Computed values

Task: estimate the DFT-LDA result for the AbBcA BaCcB → AbBcA CbAaC sliding pathway of bilayer α-In<sub>2</sub>Se<sub>3</sub> with its four-coordinate sides on the outside (with -1% biaxial strain applied, stacking notation starts at the bottom, capitals mark anions) (remark: not checked against measurements; a layer's own planes slip at some shifts, so it may keep its form only by symmetry).
Answer: energy per unit length of a shear soliton (FK model) 0.715 eV/nm, tensile-type domain boundary energy (Frenkel-Kontorova) 1.333 eV/nm and tensile domain-wall width w from the Frenkel-Kontorova (FK) model 5.98 nm

Q: What does DFT-LDA give for R-stacked bilayer MoSe<sub>2</sub> sliding from the AbA BcB to the AbA CaC configuration (at 1 GPa vertical pressure, sites listed from the bottom up, capitals for anions) (remark: not checked against measurements)?
A: The energy per unit length of a shear soliton (FK model) is 1.230 eV/nm, the tensile-type domain boundary energy (Frenkel-Kontorova) is 1.956 eV/nm and the tensile domain-wall width w from the Frenkel-Kontorova (FK) model is 4.67 nm.

Q: What does rev-vdW-DF2 give for a ZrSe<sub>2</sub> bilayer with antiparallel layers shifting laterally from AbC AcB to AbC BaC stacking order (with -4% biaxial strain applied, stacking notation starts at the bottom, capitals mark anions) (remark: not checked against measurements; rough, as the gap is nearly or fully closed; sensitive to the choice of valence shells)?
A: The energy per unit length of a shear soliton (FK model) is 0.611 eV/nm, the tensile-type domain boundary energy (Frenkel-Kontorova) is 1.025 eV/nm and the tensile domain-wall width w from the Frenkel-Kontorova (FK) model is 7.20 nm.

Task: estimate the r²SCAN+rVV10 result for parallel bilayer InSe sliding from the AbbA BccB to the AbbA CaaC configuration (with -2% biaxial strain applied, stacking notation starts at the bottom, capitals mark anions) (remark: not checked against measurements).
Answer: energy per unit length of a shear soliton (FK model) 0.632 eV/nm, tensile-type domain boundary energy (Frenkel-Kontorova) 1.089 eV/nm and tensile domain-wall width w from the Frenkel-Kontorova (FK) model 6.63 nm

Q: What does optB86b-vdW give for parallel-stacked bilayer H-MoTe<sub>2</sub> sliding from AbA BcB to AbA CaC (with -1% biaxial strain applied, stacking notation starts at the bottom, capitals mark anions) (remark: not checked against measurements; sensitive to the choice of valence shells)?
A: The energy per unit length of a shear soliton (FK model) is 0.925 eV/nm, the tensile-type domain boundary energy (Frenkel-Kontorova) is 1.475 eV/nm and the tensile domain-wall width w from the Frenkel-Kontorova (FK) model is 5.54 nm.

Task: estimate the DFT-LDA result for a bilayer of α-In2Se3-type Ga2Se3 (fourfold side up) on α-In2Se3-type Ga2Se3 (fourfold side down) sliding from AbBcA BaCcB to AbBcA CbAaC stacking (site order: bottom to top, uppercase = anion) (remark: not checked against measurements).
Answer: energy per unit length of a shear soliton (FK model) 0.744 eV/nm, tensile-type domain boundary energy (Frenkel-Kontorova) 1.353 eV/nm and tensile domain-wall width w from the Frenkel-Kontorova (FK) model 6.70 nm

Q: What does r²SCAN+rVV10 give for a SnS<sub>2</sub> bilayer with antiparallel layers shifting laterally from AbC AcB to AbC BaC stacking order (at 4 GPa vertical pressure, sites listed from the bottom up, capitals for anions) (remark: not checked against measurements)?
A: The energy per unit length of a shear soliton (FK model) is 1.289 eV/nm, the tensile-type domain boundary energy (Frenkel-Kontorova) is 2.097 eV/nm and the tensile domain-wall width w from the Frenkel-Kontorova (FK) model is 3.57 nm.

Task: estimate the r²SCAN+rVV10 result for R-stacked bilayer WSe<sub>2</sub> sliding from the AbA BcB to the AbA CaC configuration (with +1% biaxial strain applied, stacking notation starts at the bottom, capitals mark anions) (remark: not checked against measurements).
Answer: energy per unit length of a shear soliton (FK model) 0.893 eV/nm, tensile-type domain boundary energy (Frenkel-Kontorova) 1.412 eV/nm and tensile domain-wall width w from the Frenkel-Kontorova (FK) model 6.74 nm